With r²SCAN, we obtain for substitutional Tl on the In sublattice at an anti-phase boundary on (110) in InP [No. 216] (laterally displaced from the ideal structure, net charge 0 e (e > 0)) (remark: not checked against measurements) a segregation energy (on the site nearest the fault plane, negative if bound) of -0.307 eV.

Calculations on As_C at a single Shockley stacking fault (1SSF) of type (4,2) on (0001) in SiC [No. 186] (6H polytype, Zhdanov notation read towards the Si face, charge state +1) with r²SCAN (remark: not checked against measurements) yield a segregation energy (on the site nearest the fault plane, negative if bound, from the side of the polar fault on which the guest's energy is lower) of 0.104 eV and a segregation energy (on the lowest site near the fault, negative if bound, from the side of the polar fault on which the guest's energy is lower) of -0.020 eV.